Calculated properties

an O vacancy near the interface of amorphous HfO2 on monolayer MoS2 (6.1 Å into the amorphous HfO2 from interface 1, at a site bonded to 3 Hf, Fermi level at the VBM of monolayer MoS2, against O2 molecules) was studied in r2SCAN+rVV10 (remark: one site in one model; includes a wider rearrangement of the stack; not converged with the cell's size; a lower structure may be missing; not checked against measurements), where its formation energy (q = +2) equals 1.29 eV.
O atom adsorbed on Mo(110) at a C6H6 precoverage of 1.1 nm⁻² (lateral cell area: 1.75 nm²) was studied in r2SCAN+rVV10//rev-vdW-DF2 (remark: the same calculation in rev-vdW-DF2 missed its lab check on clean surfaces; the clean surface's cell may differ in width), where its change in adsorption energy relative to the clean surface (positive = weaker binding) equals -0.05 eV.
Within PBE0-D3(BJ)//ωB97X-D3(BJ), the gas-phase dissociative ionization e⁻ + GaCpCl2 → GaCl2⁺ + Cp + 2 e⁻ (remark: not checked against measurements) is found to have a thermochemical threshold Eth(0 K) of 10.75 eV.
Within HSE06-D3(BJ)//r2SCAN+rVV10, the etch step *HfBr2 + HBr(g) → *HfBr2-Br + H (on 1 O) (HBr splitting its H-Br bond; once the site has reacted with 2 HBr) on clean a-HfO2 (A = 1.19 nm² per surface cell) (remark: not checked against measurements; a barrierless path may exist; a higher saddle may lie on the way; one patch of a glass that a learned potential made) is found to have an Ea (relative to an intermediate) of 1.41 eV and a transition state energy with respect to the separated reactants of -0.48 eV.
The reaction Ru(EtCp)2 → C14H17Ru* + H* (by C-H scission, on the surface's metal atoms; Ru(EtCp)2 = bis(ethylcyclopentadienyl)ruthenium) at a full inhibitor layer of pivalic acid (bound by tBuCOOH → C5H9O2* + ½ H2; 3.9 per nm²) on clean TiN(100) (slab cell with a surface area of 1.78 nm²) was studied in r2SCAN+rVV10 (remark: not checked against measurements; from a constrained structure, not a true saddle; its electronic state is in doubt; the reference layer relaxed to a lower form), where its barrier height measured from the adsorbed state equals 3.10 eV.
Within DFT (PBEsol), SrHfO3 perovskite (P21/c film in (111) orientation, strained -2% along both in-plane directions, a ≤ b ≤ c in the pseudocubic basis) (remark: the same calculation in PBEsol on the r2SCAN+rVV10 structure missed its lab check) is found to have a high-frequency dielectric constant along a of 4.43, an electronic dielectric constant ε∞ along b of 4.46 and a high-frequency relative permittivity parallel to the c axis of 4.46.
one Nb atom on free-standing pristine hexagonal bilayer SiO2 (where it lands, in a periodic sheet of 84 atoms) was studied in r2SCAN+rVV10, where its energy of the highest occupied state referenced to the atom-side vacuum level equals -3.36 eV and its LUMO energy referenced to vacuum at the atom-bearing face equals -2.59 eV.
Within r2SCAN+rVV10, an I atom (in I3Ti; bonded to Ti) of reacted TiI4 (split into I3Ti (on Si) and I (on Si)) on bare Si(100), with buckled dimers (p(2×2)) (coverage 0.85 per nm²) (remark: other products may be lower) is found to have an I–Ti bond length of 2.53 angstrom and a height h above the top non-H atom of the adsorbate-free slab of 2.7 angstrom.
A Cl atom (in C2H5Cl3Ta; bonded to Ta; accepting an H bond from O; one of 3 alike) of the adsorbed product of the step O-TaCl4* + BEt3 → O-TaEtCl3* + BEt2Cl (earlier: TaCl5 binds at O-H and loses Cl as HCl) on silanol-terminated SiO2 (α-cristobalite, (101) face) with 4.9 single ≡Si–OH sites per nm² (adsorbate coverage of 0.61 per nm²) was studied in r2SCAN on r2SCAN+rVV10 geometries (remark: the product may have lower forms), where its atoms-in-molecules (AIM) charge on Cl in the ground state equals -0.58 e, its Bader charge on Cl in the core-hole state, including the charge of the hole equals 0.07 e, its ΔN_Bader of the adsorbate (core-hole state minus ground state, overestimates charge transfer) equals 0.14 and its initial-state Cl 2p3/2 CLS range over like atoms (max − min) equals 0.25 eV.
Within rev-vdW-DF2, the reaction Ru(dmbd)* → Ru(CH3C(CH)C(CH2)CH3)* + H* on Ru/Si-terminated CsCl-type RuSi(110) (dmbd: 2,3-dimethylbutadiene) (remark: this method puts whole depositions too far uphill) is found to have a reaction energy with each species adsorbed separately of 0.60 eV.
Within rev-vdW-DF2, SiHF3 adspecies on the Si termination of NiSi2(111) is found to have a maximum F-Si bond length within the adsorbate of 1.59 angstrom and a Si-H bond length of the adsorbed species of 1.47 angstrom.
The reaction O-H* + AlMe2(OiPr) → O-AlMe2* + iPrOH (AlMe2(OiPr) = isopropoxodimethylaluminium) at a full inhibitor layer of acetylacetone (enol) (bound by Hacac + OH* → C5H7O2* + H2O; 3.6 per nm²) on amorphous Al2O3 surface with an OH density of 7.2 nm⁻² (slab cell with a surface area of 1.11 nm²) was studied in optB88-vdW//r2SCAN+rVV10 (remark: not checked against measurements; one patch of a glass that a learned potential made; the slab has a lower form), where its ETS relative to the separated reactants equals 0.50 eV, its barrier height measured from the adsorbed state equals 2.24 eV, its transition-state energy difference between the inhibited and uninhibited surfaces (inhibited − uninhibited, each at its best site) equals 2.91 eV, its ΔE_rxn (separated reactants → adsorbed products) equals -0.72 eV and its overall reaction energy, separated reactants to separated products equals -1.01 eV.
A Ru atom (in C8H8O2Ru; bonded to 6 C, and to 2 Ru of the surface) of reacted tricarbonyl(1,3-cyclohexadiene)ruthenium (split into C8H8O2Ru (on Ru) and CO (on Ru)) on clean Ru(0001) surface (adsorbate coverage of 0.99 per nm²) was studied in PBEsol ΔSCF on r2SCAN+rVV10 geometries (remark: its lab check passed, but had no case like this; other products may be lower; less sure for a transition metal in a compound), where its Ru 3d5/2 core-level binding energy (CLBE, Fermi-level reference, aligned to one measured peak) equals 280.06 eV and its Ru 3d5/2 relative binding energy (substrate line set to zero) equals 0.07 eV.
A Cl atom (bonded to 3 Ir of the surface) of reacted WOCl4 (split into Cl3OW (on Ir) and Cl (on Ir)) on clean Ir(111) surface (adsorbate coverage of 0.98 per nm²) was studied in r2SCAN+rVV10 (remark: other products may be lower), where its distance from Cl to the nearest surface Ir atom equals 2.48 angstrom, its maximum bond length r_max(Cl–Ir_surf) equals 2.51 angstrom and its height h above the top non-H atom of the adsorbate-free slab equals 1.9 angstrom.
Within r2SCAN meta-GGA, orthorhombic Pca2_1 ZrO2:Sc (6.25% of cation sites) with compensating vacancies on 1.56% and additional uncompensated vacancies on 3.12% of the O sites (cell and ions relaxed to zero stress, single Zr30Sc2O61 SQS cell) (remark: not checked against measurements) is found to have a computed energy band gap (counting any defect levels) of 1.41 eV.
Within r2SCAN+rVV10, a single Ru adatom on Cu(111) with Ag in a quarter of its top layer (remark: the added element's arrangement is assumed) is found to have an energy change for site exchange with a surface atom of -0.680 eV.